Computed values

CrAlSi (I4mm) / r2SCAN / atomic volume: 13 Å³/atom
CrGa15Si16O48(111) surface (Cm, No. 8) / r2SCAN / specific surface energy: 1.2 J/m2
Ir5Pd (Cmmm) / r2SCAN / net magnetic moment μ: 0.0 μ_B/atom
keatite (silica) (P43212, No. 96), (101) slab / r2SCAN+rVV10 / electron affinity at the semilocal level: 2.27 eV / semilocal ionization energy: 8.54 eV; vs measured: SiO2 (amorphous): electron affinity = 0.9 eV (298 K), ionisation energy = 9.4 eV
Na2NiCrF7 (Imma) / HSE06 / computed smallest direct gap: 5.46 eV / volumetric mass density: 3.50 g/cm3 / energy relative to competing phases: -2 meV per atom
Sc3BiS6 (P21/m, No. 11) / r2SCAN / volumetric mass density: 4.24 g/cm3 / energy relative to competing phases: 47 meV per atom / cohesive energy: 4.92 eV/atom
PbNiMg4 (Immm, No. 71) / r2SCAN / volumetric mass density: 4.81 g/cm3 / energy relative to competing phases: 27 meV per atom / cohesive energy: 2.50 eV/atom / density of states at the Fermi level: 0.26 per eV per atom
strontium zinc oxide (SrZnO2) (Pnma, No. 62), Mg interstitial defect / r2SCAN (remark: with one Zn atom pushed out of its site, with the framework broken) / interstitial magnesium binding energy: -1.40 eV
Nb8Sn7CaO28 (C2, No. 5) / r2SCANh / atomic volume: 14 Å³/atom
Bi16La16O47Se (P1, No. 1) / B3LYP / net magnetic moment μ: 0.0 μ_B/atom
Co3Ga (Fm-3m) / r2SCAN / max. atomic moment: 2.12 Bohr magnetons / spontaneous magnetization: 1.28 T / abs(P(EF)): 61 % / lowest energy among non-FM spin configurations, referenced to FM: 74 meV per magnetic atom
TiGeTe4 (Cmc21, No. 36) / r2SCAN+D4 / net magnetic moment μ: 0.0 μ_B/atom
ordered Ga0.25Al0.75N(001) surface (Pm, No. 6) / r2SCAN+rVV10 / electron affinity at the semilocal level: 1.98 eV / semilocal ionization energy: 6.29 eV
ZnIr16Hf15La8 (P-4m2, No. 115), NM calculation / r2SCAN / enthalpy of formation: -0.9 eV/atom
Al7Ti3(510) surface (C2/m, No. 12) / r2SCAN (remark: on (510)) / r2SCAN H2(g) dissociative chemisorption barrier: 0 eV
AgCu(001) surface (P4/nmm, No. 129) / r2SCAN / workfunction: 4.2 eV
Pd3RbO6 (C2/m, No. 12) / r2SCAN / K0: 55 GPa
AlRu2O6 (P321) / r2SCAN / elongation ratio of the Wulff shape: 1 / flatness of the minimum-surface-energy crystal shape: 1.04 / weighted surface energy γ̄ (Wulff shape): 1.51 J/m2 / formation energy of a 5 nm nanoparticle: -1.583 eV/atom / sphericity of the Wulff shape: 0.94 / area fraction of {0001} facets in the Wulff shape: 0.3 %
YIrO4 (P21/c) / r2SCAN / elongation ratio of the Wulff shape: 1.08 / flatness of the minimum-surface-energy crystal shape: 1.1 / percentage of total facet area from the dominant form in the equilibrium morphology: 22 % / weighted surface energy γ̄ (Wulff shape): 1.27 J/m2 / formation energy of a 5 nm nanoparticle: -1.982 eV/atom / sphericity of the Wulff shape: 0.931
ScNi6Zn6 (Immm), (010) surface, no spin / r2SCAN / specific surface energy: 1.5 J/m2
Ga3Mg5Ba (Cmcm, No. 63) / r2SCAN / volumetric mass density: 3.54 g/cm3 / energy relative to competing phases: 24 meV per atom / cohesive energy: 2.38 eV/atom / density of states at the Fermi level: 0.39 per eV per atom
AlInO3 (P63/mmc, No. 194), ion: O, by: vacancy, directions: 3 / r2SCAN (on a learned potential's structures, which DFT didn't relax again where its forces were small, with any size correction from that potential's own relaxations) (remark: here with no correction for the supercell's size) / migration barrier Em for 3D O diffusion by the vacancy mechanism: 1.69 eV
TiZr4SiSb2 (I4/mcm, No. 140) / r2SCAN / atomic volume: 20 Å³/atom
ZnCd2HgMg28O32 (I4/mmm, No. 139) / r2SCANh / computed band gap in the presence of spin-orbit coupling: 3.75 eV / volumetric mass density: 4.49 g/cm3 / energy relative to competing phases: 64 meV per atom